Compound, Space group, System, Functional, Remark, Result, lab value
MgPd2Ag, F-43m, -, PBEsol, -, volume 15.6 Å³ per atom, -
Au2GeSe3, Cmc21, "ε_biax = +1.5% in the (100) plane, all other strains zero", LDA, -, calculated band gap 1.09 eV, -
CmPt2, Fd-3m, +1% axial strain in the [111] direction, rVV10, -, density of states within about 0.2 eV of the Fermi level 0.485 states/eV per atom; spin polarisation near the Fermi level -0.34 %; largest spin moment on one atom 6.713 μB, -
BaPd2Si, Pmmn, -, MACE-MPA-0 (machine-learned potential), -, formation energy -0.69 eV per atom, -
MnNi5Cu6 intermetallic, Immm, -, r2SCAN, -, density of states within about 0.4 eV of the Fermi level 0.848 states/eV per atom; spin polarisation near the Fermi level -44.71 %; largest spin moment on one atom 3.855 μB, -
TlHBr2, I4/mcm, -, MACE-MPA-0 (machine-learned potential), -, volume 30.5 Å³ per atom, -
Ni2CuSn intermetallic, P4/mmm, -, PBEsol, without LO-TO splitting, highest zone-center phonon 245 cm⁻¹, -
C8H9NSe, P-1, at 0.5 GPa, r2SCAN+D3(BJ), -, lattice constant a 6.230 Å; lattice constant b 7.878 Å; lattice constant c 8.155 Å; density 1.766 g/cm³; mean distance to the nearest neighbour 1.150 Å; shortest distance from C to its first shell of neighbours 1.082 Å, -
Bi2Si3O9, P63/m, -, HSE06, -, calculated smallest direct gap 5.042 eV, -
W5Co, Cmmm, -2.25% uniaxial strain along [100], r2SCAN, -, magnetic moment 0.36 μB per atom, -
yttrium carbide Y3C2, R-3m, (11-20) in-plane biaxial strain of -0.8%, r2SCAN, -, volume 21.2 Å³ per atom, -
Ca2SnBiO6, R3, -, LDA, doubtful: it includes the strain energy of another functional's geometry, formation energy -2.34 eV per atom, -
Hg2Zn5S5Se2, R3m, (0001) in-plane biaxial strain of +0.8%, PBEsol, -, volume 22.0 Å³ per atom, -
copper cobalt tin sulfide CuCoSnS4, Imma, -, BEEF-vdW, -, hole mass (harmonic mean over directions) 1.310 m_e, -
lanthanum ruthenium germanide LaRuGe3, I4mm, -, PBEsol, -, density of states within about 0.2 eV of the Fermi level 0.384 states/eV per atom, -
MgCdPbHgSe4, I-4, at 4.5 GPa, HSE06, -, volume 28.4 Å³ per atom, -
BaAu2AlSn, P4/nmm, at 1.5 GPa, r2SCAN, -, lattice constant a 4.758 Å; lattice constant c 10.61 Å; density 9.364 g/cm³; mean distance to the nearest neighbour 2.823 Å; shortest distance from Au to its first shell of neighbours 2.540 Å; longest distance from Au to its first shell of neighbours 2.913 Å, -
HfZr3Ti3Tl intermetallic, P3m1, -, r2SCAN, -, volume 20.8 Å³ per atom, -
strontium zinc phosphide Sr3Zn2P4, C2/m, -, LDA, doubtful: it includes the strain energy of another functional's geometry, formation energy -0.91 eV per atom, -
CoPd5, Cmmm, -, MEAM (force field), -, volume 14.0 Å³ per atom, -
lead platinum oxide PbPtO3, Cmcm, -, GLLB-SC, -, hole mass (harmonic mean over directions) 0.895 m_e, -
Y4FeZn3 intermetallic, P4/mmm, -, HSE06, doubtful: the cell isn't fully relaxed, volume 23.1 Å³ per atom, -
Zn4TeSSe2, Cm, -1.2% uniaxial strain along [010], Stillinger-Weber (force field), -, "energy relative to the unstrained cell 1.196 meV/atom; uniaxial stress, positive in tension -1.357 GPa", -
praseodymium silver oxide PrAg7O12, Im-3, "+2.25% strain along the [110] axis, no transverse cell relaxation", r2SCAN, -, mean distance to the nearest neighbour 2.094 Å; shortest distance from Pr to its first shell of neighbours 2.707 Å; longest distance from Pr to its first shell of neighbours 2.749 Å, -
zirconium sulfide ZrS2, P63mc, (0001) in-plane biaxial strain of +0.5%, HSE06+D3, -, calculated band gap 1.95 eV, unstrained ZrS2 (phase not stated): band gap 1.68 eV (indirect)
C11b Cr2Al, -, +1% axial strain in the [001] direction, HSE06, -, volume 12.3 Å³ per atom, -
strontium chromium tantalum oxide Sr2CrTaO6, P4/mcc, -, r2SCANh, not the ground state, onset of strong absorption (10 per μm) 4.413 eV; reflectance at 589 nm 13.52 %; refractive index at 589 nm 2.163; extinction coefficient at 589 nm 0.000; refractive index at 193 nm 2.667; extinction coefficient at 193 nm 0.689, -
CoPt6Fe5, Cmmm, at 7.5 GPa, PBEsol, -, density of states within about 0.4 eV of the Fermi level 0.839 states/eV per atom; spin polarisation near the Fermi level -32.46 %; largest spin moment on one atom 2.871 μB, -
GeSc2Te4, I-4, -, LDA, doubtful: it includes the strain energy of another functional's geometry, formation energy -0.54 eV per atom, -
silver zinc fluoride Ag2Zn2F7, C2/m, -, PBEsol, -, formation energy -1.63 eV per atom, -
Cu2Te3, R-3m, -, HSE06+D3(BJ), -, volume 20.8 Å³ per atom, -
BaHgBi intermetallic, P63/mmc, -, MACE-MPA-0 (machine-learned potential), -, volume 37.1 Å³ per atom, -